Simulation summary

DFT-r2SCAN predicts that an O atom (bonded to 2 In and 2 Zn; 3.47 Å from the defect) at interstitial H (charge -1; as a hydroxyl; nearest metals Zn at 2.5 Å, Ga at 2.5 Å, Zn at 2.5 Å, Ga at 2.7 Å and Zn at 3.0 Å) in amorphous In-Ga-Zn oxide (In:Ga:Zn = 1:3:6) (remark: not checked against measurements; a learned potential made the glass; metals trap two of the electrons, and in HSE06 such forms are almost never as stable as charge +1; includes a lasting rearrangement of the glass; without the cell's charged background, about 0.2 eV higher per unit of positive charge; with the core hole its sign may differ) has an initial-state O 1s binding-energy shift (relative to its element's mean in the defect-free film) of -0.20 eV and an initial-state O 1s binding-energy shift (relative to the same atom without the defect) of 0.14 eV.